Calculations on a single Mo adatom on two layers of pseudomorphic Mo on Ru(0001) with RPBE (remark: not checked against measurements; the adatom is partly embedded, or the surface buckles under it; probably depends on the cell's size; the added element's arrangement is assumed) yield a minimum activation energy for surface diffusion by hopping of 0.348 eV.